{"compound": "BaSmPt4", "space_group": "F-43m", "method": "r2SCAN", "remark": "4f moments left out", "net magnetic moment μ [μB/atom]": 0.0}